DFT results

According to r2SCAN meta-GGA, a Zn atom (bonded to 4 O at 1.89 to 2.09 Å) in a-In-Zn-O (cation ratio In:Zn = 1:3) (quenched sample no. 7, free of defects) (remark: such values missed their lab check; a learned potential made the glass) has a quadrupole coupling C_Q of ⁶⁷Zn of 24.9 MHz and a field-gradient asymmetry η of 0.66.
At the r2SCAN meta-GGA level, a Zn atom (bonded to 4 O at 1.95 to 2.05 Å) in a-Ga-Zn-O (cation ratio Ga:Zn = 1:5) (quenched sample no. 5, free of defects) (remark: such values missed their lab check; a learned potential made the glass) shows a quadrupole coupling C_Q of ⁶⁷Zn of 22.4 MHz and a field-gradient asymmetry η of 0.86.
According to LAK on r²SCAN geometries, a Zn atom (neighbours O at 1.98, 2.00 and 2.00 Å; H at 1.65 Å; nearest metal In at 2.94 Å; 1.65 Å from the defect) at interstitial H (charge -1; as H on metal; nearest metals Zn at 1.7 Å, Ga at 2.0 Å, Zn at 2.0 Å, Ga at 3.1 Å and Zn at 3.2 Å) in amorphous In-Ga-Zn oxide (In:Ga:Zn = 2:1:2) (remark: such values missed their lab check; a learned potential made the glass; usually not the lowest form at this charge) has a quadrupole coupling C_Q of ⁶⁷Zn of -15.1 MHz and a field-gradient asymmetry η of 0.67.
According to r2SCAN meta-GGA, a Zn atom (bonded to 4 O; to 5 O without the defect; 2.55 Å from the defect) at an O vacancy (charge 0; the missing O was bonded to 2 In and 2 Zn; nearest metals In at 1.7 Å, In at 2.0 Å, Zn at 2.1 Å, Zn at 2.5 Å and In at 3.6 Å) in a-In-Zn-O (cation ratio In:Zn = 1:1) (remark: such values missed their lab check; a learned potential made the glass) has a quadrupole coupling C_Q of ⁶⁷Zn of 18.6 MHz and a field-gradient asymmetry η of 0.71.
At the HSE06 on r²SCAN geometries level, a Zn atom (bonded to 4 O; 3.93 Å from the defect) at an O vacancy (charge 0; the missing O was bonded to 4 Zn; nearest metals Zn at 1.6 Å, Zn at 1.8 Å, Zn at 1.9 Å, Zn at 2.6 Å and Ga at 3.5 Å) in amorphous InGaZnO_x (In/Ga/Zn molar ratio 1/3/6) (remark: such values missed their lab check; a learned potential made the glass) shows a quadrupole coupling C_Q of ⁶⁷Zn of 29.2 MHz.
According to LAK on r²SCAN geometries, a Zn atom (bonded to 4 O; 3.77 Å from the defect) at an O vacancy holding one H (charge -1; as H on metal; the missing O was bonded to 2 In and 1 Ga; nearest metals Ga at 1.6 Å, In at 1.7 Å, In at 2.4 Å, Zn at 3.3 Å and Zn at 3.7 Å) in amorphous InGaZnO_x (In/Ga/Zn molar ratio 5/1/6) (remark: such values missed their lab check; a learned potential made the glass; it may ionize in a larger cell; metals trap two of the electrons, and in HSE06 such forms are almost never as stable as charge +1) has a quadrupole coupling C_Q of ⁶⁷Zn of 21.2 MHz.
At the HSE06 on r²SCAN geometries level, a Zn atom (bonded to 4 O; 3.17 Å from the defect) at an O vacancy (charge 0; the missing O was bonded to 1 In and 3 Zn; nearest metals In at 1.4 Å, Zn at 1.9 Å, Zn at 2.0 Å, Zn at 2.2 Å and Zn at 3.2 Å) in amorphous InGaZnO_x (In/Ga/Zn molar ratio 2/1/3) (remark: such values missed their lab check; a learned potential made the glass) shows a quadrupole coupling C_Q of ⁶⁷Zn of 16.6 MHz.
At the LAK on r²SCAN geometries level, a Zn atom (bonded to 4 O; 2.21 Å from the defect) at interstitial H (charge -1; as a hydroxyl; nearest metals Zn at 2.2 Å, Zn at 2.5 Å, Ga at 2.5 Å, Ga at 2.7 Å and Ga at 2.7 Å) in a-Ga-Zn-O (cation ratio Ga:Zn = 2:1) (remark: such values missed their lab check; a learned potential made the glass; the structure isn't a minimum in HSE06; metals trap two of the electrons; includes a lasting rearrangement of the glass) shows a quadrupole coupling C_Q of ⁶⁷Zn of 25.9 MHz.
At the HSE06 on r²SCAN geometries level, a Zn atom (bonded to 5 O; 3.35 Å from the defect) at interstitial H (charge -1; as H on metal; nearest metals Zn at 1.6 Å, Zn at 2.0 Å, Zn at 2.4 Å, Ga at 2.5 Å and Ga at 2.9 Å) in a-Ga-Zn-O (cation ratio Ga:Zn = 1:2) (remark: such values missed their lab check; a learned potential made the glass; usually not the lowest form at this charge; includes a lasting rearrangement of the glass) shows a quadrupole coupling C_Q of ⁶⁷Zn of -10.3 MHz.
According to LAK on r²SCAN geometries, a Zn atom (bonded to 4 O; 3.93 Å from the defect) at an O vacancy (charge 0; the missing O was bonded to 2 Ga and 1 Zn; nearest metals Ga at 1.5 Å, Ga at 1.6 Å, Zn at 2.2 Å, Zn at 3.6 Å and Zn at 3.6 Å) in amorphous InGaZnO_x (In/Ga/Zn molar ratio 1/4/1) (remark: such values missed their lab check; a learned potential made the glass; the sign means little, as η is near 1) has a quadrupole coupling C_Q of ⁶⁷Zn of -15.2 MHz.
According to r2SCAN meta-GGA, a Zn atom (bonded to 4 O; to 5 O without the defect; 2.57 Å from the defect) at an O vacancy with one H 3.0 Å away (charge -1; as H on metal; the missing O was bonded to 2 Ga and 1 Zn; the metals nearest to the vacant site are Zn at 1.8 Å, In at 2.0 Å, In at 2.5 Å, Ga at 3.3 Å and Ga at 3.5 Å) in amorphous InGaZnO_x (In/Ga/Zn molar ratio 2/3/1) (remark: such values missed their lab check; a learned potential made the glass; metals trap two of the electrons, and in HSE06 such forms are almost never as stable as charge +1; includes a lasting rearrangement of the glass) has a quadrupole coupling C_Q of ⁶⁷Zn of 11.0 MHz and a field-gradient asymmetry η of 0.29.
According to HSE06 on r²SCAN geometries, a Zn atom (neighbours O at 2.00, 2.01, 2.13 and 2.32 Å; H at 1.74 Å; nearest metal In at 3.11 Å; 1.74 Å from the defect) at an O vacancy with one H 3.3 Å away (charge -1; as H on metal; the missing O was bonded to 3 In and 1 Zn; the metals nearest to the vacant site are In at 1.8 Å, In at 1.9 Å, In at 2.0 Å, In at 3.4 Å and In at 3.5 Å) in a-In-Zn-O (cation ratio In:Zn = 2:1) (remark: such values missed their lab check; a learned potential made the glass; metals trap two of the electrons, and in HSE06 such forms are almost never as stable as charge +1) has a quadrupole coupling C_Q of ⁶⁷Zn of 12.1 MHz and a field-gradient asymmetry η of 0.55.